First-principles data

aluminum nitride, B–Y complex (B_Al–Y_Al), charge -1, Cs symmetry, local vibrational mode: the 3rd highest of 3, mostly of atoms other than the defect's B, in a phonon gap by RPBE at r2SCAN's lattice (remark: its lab check passed, but had no case like this) -> harmonic wavenumber 594 cm-1
CO2 adsorbed on α-cristobalite SiO2(101) with 4.9 F per nm², coverage 0.61 per nm², intact by r2SCAN+rVV10 -> net Bader charge on the adsorbate 0.00 e, vacuum level shift on adsorption -0.02 eV
TaC [Fm-3m], interstitial In by r²SCAN (remark: not checked against measurements; it pushes an atom of C off its site) -> solution energy (against bulk In) 12.91 eV
R3m InGaZnO₄ with Hf substituted for 4% of the In atoms (4.9×10²⁰ cm⁻³), Ga and Zn on distinct layers, neutral supercell dopants, host r2SCAN lattice constants, 3m site symmetry, SOC neglected by r²SCAN (remark: not checked against measurements; another form is close in energy, and other methods may prefer it) -> Fermi level above the conduction band edge 0.776 eV
Sn 4-atom cluster supported on TiN(111) with a complete O layer occupying the next layer of N sites, not reacted with the substrate by RPBE (remark: the same calculation in r2SCAN+rVV10 missed its lab check; an idealized termination) -> energy of the heaped or upright form less the flat-lying form 0.82 eV
monoclinic Hf₀.₅Zr₀.₅O₂ of space group P21/c doped with Y at a 6.25% cation-site fraction and H at a 3.12% anion-site fraction, stress-free, Hf₁₅Zr₁₅Y₂O₆₂H₂ SQS supercell, one configuration by GGA-PBEsol -> mean static permittivity (at fixed strain) 18.8, lowest principal static permittivity (at fixed strain) 15.7, middle principal static permittivity (at fixed strain) 19.6, highest principal static permittivity (at fixed strain) 21.2
gallium nitride, Ta atom occupying a Ga lattice site (Ta_Ga), charge +1, spin 1/2, about Cs symmetry, nucleus: Ga with 4 N at 1.92 to 1.96 Å, 3.27 Å from the atom with the most spin, mean of 2 alike by HSE (remark: the isotropic part lacks core polarization) -> principal ⁶⁹Ga hyperfine value (smallest in size) 127 MHz, principal ⁶⁹Ga hyperfine value (middle in size) 127 MHz, principal ⁶⁹Ga hyperfine value (largest in size) 142 MHz
fluorinated r-GeO₂(110) with 5.6 terminal F and 5.6 μ-F per nm², etch step *GeF2 + *O + HF(g) + HF(g) → *GeF2-F + *O-H + HF(g) (HF splitting its H-F bond over GeF2 and O, with a second HF as the proton's relay), Ge site with starting neighbours O 1.84, O 1.84, O 1.86, O 1.86, F 1.92, F 1.92 Å, cell area 1.07 nm² by rev-vdW-DF2//r2SCAN+rVV10 (remark: not checked against measurements; other bonds change too; sensitive to the slab's thickness; the product isn't quite the equation's) -> reverse barrier (from the adsorbed products) 0.10 eV
the gas-phase protolysis SiH(OCH3)3 + H2 → SiH2(OCH3)2 + CH3OH by CCSD(T)//ωB97X-D3(BJ) -> reaction enthalpy at 298 K 112.5 kJ/mol
La₂O₃(0001) (hexagonal phase, clean surface), Si atom (in ClH2Si; bonded to 2 H and Cl, and to O of the surface) of reacted SiH2Cl2 (split into ClH2Si (on La and O) and Cl (on La)), at a coverage of 0.83/nm² by r2SCAN on r2SCAN+rVV10 geometries (remark: other products may be lower) -> Bader charge of Si (ground state) 2.82 e
carbon [Fd-3m, No. 227], Mg–O complex (Mg_C–O_C), charge +2, spin 1, about C3v symmetry, nucleus: C with 4 C at 1.48 to 1.55 Å, 1.48 Å from the atom with the most spin, mean of 3 alike by DD-PBE0 on HSE06 geometries -> isotropic ¹³C hyperfine coupling a -6.96 MHz, axial ¹³C hyperfine coupling b (A∥ = a + 2b) 1.10 MHz, net spin on the atom (in its Voronoi cell) 0.005 electrons
H_i near the SiO₂/4H-SiC(1-100) interface, distance to interface 2 = 1.8 Å, in a-SiO₂, CN(O) = 1 at q = +1, CN(O) = 1 at q = -1 by HSE (remark: one site in one model; involves a charge that breaks a bond of the interface's own; the H stays a proton, with its electrons on the stack's own atoms) -> net spin moment (charge state 0) 1 μB, length of the H atom's shortest bond, to O (charge state 0) 0.969 Å, intrinsic atomic orbital (IAO) charge of the H atom (charge state 0) 0.39 e, largest Hirshfeld spin of one atom, on C (charge state 0) 0.58 μB
unsupported 8-cation-layer (101) slab cleaved from ferroelectric o-Hf₀.₅Zr₀.₅O₂ (Pca21), [001] polar axis, layer-by-layer Hf/Zr ordering, peroxide-type O adsorption on both faces (3 added O per face per 37 Å²) by r2SCAN+rVV10 (remark: not checked against measurements) -> change from the bulk in the spacing between cation layers 7 and 8 (counted from the polarization's positive face) -2.6 %
corundum (alumina), Ga–La complex (Ga_Al–La_Al), charge -1, spin 1/2, about C1 symmetry, nucleus: La with 10 O at 2.13 to 3.04 Å, part of the defect, 3.31 Å from the atom with the most spin by PBEsol on HSE06 geometries (remark: this charge is never the stable one) -> net spin on the atom (in its Voronoi cell) 0.006 electrons
Si(100)-(2×1) with the dangling bond of every dimer atom saturated by one Cl, Al atom (in C6H18AlN3; bonded to 3 N, and to Cl of the surface) of reacted Al(NMe2)3 (turned into C6H18AlClN3 (with Cl from the slab, on Si)), at a coverage of 0.85/nm² by PBEsol ΔSCF on r2SCAN+rVV10 geometries (remark: not checked against measurements; other products may be lower) -> core-level Al 2p3/2 binding-energy shift (relative to Al bonded to 3 N in gaseous Al(NMe2)3) -0.51 eV
aqueous oxidation of the Si-Si bond of Si(BH3⁻)(SiH3)(OH)-SiH3 (a cluster model of silicon with boron) by peracetic acid, oxidation by a one-step mechanism, 1 mol dm⁻³ etchant, 3 explicit water molecules added by PBE0-D3(BJ)/SMD//B3LYP-D4 (remark: this method missed its lab check) -> Gibbs energy of the transition state relative to the separated reactants (2 Si-O bonds form, Si-Si breaks, O-O breaks and 2 H transfers, 25 °C) 84.4 kJ/mol
single Br atom on free-standing graphene, divacancy with 4 rim C → N substitutions by r2SCAN+rVV10 (remark: the atom probably desorbs more easily than it passes) -> zero-point correction to the barrier to pass through the sheet from where it lands 0.02 eV
AlSc [Pm-3m, No. 221], vacancy-assisted Ga migration, occupying the Al lattice site, associated with a missing Al atom by r²SCAN (remark: this method missed its lab check; the whole cell distorts, so it may depend on the cell's size; an upper bound) -> activation energy of diffusion at a fixed vacancy concentration 2.66 eV
BH₃ adsorbate on Mo(321) precovered with acetylacetonate (acac) at an areal density of 1.8 nm⁻², 1.67 nm² cell, acac: acetylacetonate by optB88-vdW//rev-vdW-DF2 (remark: the same calculation in rev-vdW-DF2 missed its lab check on clean surfaces; the layer has a lower arrangement that the search missed; the clean surface's cell may differ in width) -> change in adsorption energy from the clean surface (positive if weaker) -0.14 eV
In-Ga-Zn oxide (amorphous, 2:3:1 metal atomic ratio), O atom (bonded to 3 Ga at 1.80 to 1.95 Å), pristine, quenched model 5 by LAK on r2SCAN geometries (remark: such values missed their lab check; a learned potential made the glass) -> quadrupole coupling C_Q of ¹⁷O 4.62 MHz
3C-SiC [F-43m], C on Si's site next to a vacancy of Si, 3C polytype, charge -1, spin 3/2, about Cs symmetry, nucleus: C with 1 C at 1.57 Å and 2 Si at 1.89 Å, with the most spin by r2SCAN on HSE06 geometries -> net spin on the atom (in its Voronoi cell) 0.717 electrons
the gas-phase ligand exchange BBr(CH3)2 + Al(CH3)3 → B(CH3)3 + Al(CH3)2Br by r2SCAN-D4//ωB97X-D3(BJ) (remark: not checked against measurements) -> activation enthalpy at 298 K (from separated reactants, singlet path) -27.0 kJ/mol
AlIr [Pm-3m, No. 221], free-standing [100] nanowire (d = 2.44 nm), 104 atoms/cell, cell formula Al₅₂Ir₅₂, 300 K, I ∥ wire axis by r²SCAN (remark: not checked against measurements) -> ballistic conductance (Fermi level shifted by -0.2 eV) 35.4 G₀, ballistic conductance (Fermi level shifted by -0.1 eV) 32.9 G₀, ballistic conductance (Fermi level shifted by +0.1 eV) 28.5 G₀, ballistic conductance (Fermi level shifted by +0.2 eV) 27.8 G₀
interstitial Co in amorphous La₂Hf₂O₇, q = +3, average of the lowest-energy sites of the cells by r²SCAN (remark: a learned potential made the glass) -> Bader charge of Co 1.52 e, net spin moment 4 μB
In-Ga-Zn oxide (amorphous, 2:1:2 metal atomic ratio), O atom (neighbours Zn at 1.86 Å (which has 4 O), Zn at 1.89 Å (4 O), In at 2.10 Å (6 O)), melt-quench model no. 6, without defects, 1 eV smearing, energy calibration from the experimental ZnO peak position by r2SCAN with a full core hole (remark: such values missed their lab check; a learned potential made the glass) -> onset of the O K-edge absorption (where the cross-section reaches 0.25 Mb) 531.37 eV, centroid of the O K-edge absorption (over 528 to 548 eV) 538.70 eV, peak energy of the O K-edge absorption (1st of 4 peaks) 533.8 eV, peak energy of the O K-edge absorption (2nd of 4 peaks) 538.2 eV, peak energy of the O K-edge absorption (3rd of 4 peaks) 540.5 eV, peak energy of the O K-edge absorption (4th of 4 peaks) 547.0 eV
beta-Ga2O3 [C2/m], Cl on O's site next to Li on Ga's site, charge 0, spin 1/2, on the Ga site with 4 O at a mean 1.84 Å and the O site with 3 Ga at a mean 1.91 Å, about C1 symmetry, nucleus: Ga with 4 O at 1.83 to 1.86 Å, 3.22 Å from the atom with the most spin by r2SCAN on HSE06 geometries (remark: the sign means little, as η is near 1) -> quadrupole coupling eQVzz/h of ⁶⁹Ga 16.0 MHz
zincblende zinc sulfide [F-43m, No. 216], vacancy–vacancy complex (V_S–V_Zn), most favourable atomic arrangement for each defect charge by DD-r2SCAN (remark: not checked against measurements) -> relaxation volume (charge 0) 3.9 Å³, slope of the formation energy with tensile biaxial strain in the (001) plane (charge 0) -16 meV/%, slope of the formation energy with tensile strain under uniaxial stress along [110] (charge 0, minimum over orientations) -16 meV/%, slope of the formation energy with tensile strain under uniaxial stress along [110] (charge 0, maximum over orientations) 0 meV/%
trinickel silicide [Pm-3m, No. 221], vacancy-assisted W migration, occupying the Ni lattice site, associated with a missing Ni atom by PBEsol on r2SCAN geometries (remark: not checked against measurements) -> solute-vacancy binding energy (positive if they attract) 0.22 eV
SiH2CH3 adsorbed on Si-terminated C54-TiSi2(111) precovered with 5.9 I per nm², 1.36 nm² cell by RPBE//rev-vdW-DF2 (remark: the same calculation in rev-vdW-DF2 missed its lab check on clean surfaces; the surface itself rearranges; the layer has a lower arrangement that the search missed) -> formation energy (against CH4(g), SiH4(g) and H2(g)) 1.21 eV, change in adsorption energy from the clean surface (positive if weaker) 0.87 eV
HfH₂Cl₂ + AlH₃ → HfH₃Cl + AlH₂Cl (gas-phase ligand exchange) by r2SCAN-D4//ωB97X-D3(BJ) (remark: not checked against measurements) -> reaction enthalpy at 298 K 57.8 kJ/mol
CF4 adsorbed on bare bixbyite Y2O3(111), coverage 0.52 per nm², intact by RPBE-D3//r2SCAN+rVV10 (remark: not checked against measurements) -> adsorption energy (negative if bound) -0.14 eV
elementary step AlHBr* → AlH* + Br* on D0₂₃-type ZrAl₃(110) with Al termination by harmonic transition-state theory on optB88-vdW//rev-vdW-DF2 (remark: the same calculation in rev-vdW-DF2 missed its lab check on barriers) -> log10 of the forward rate constant in s⁻¹ (200 °C) 11.3, log10 of the forward rate constant in s⁻¹ (300 °C) 11.6, log10 of the forward rate constant in s⁻¹ (400 °C) 11.8, log10 of the backward rate constant in s⁻¹ (300 °C, per site at unit coverages) 10.7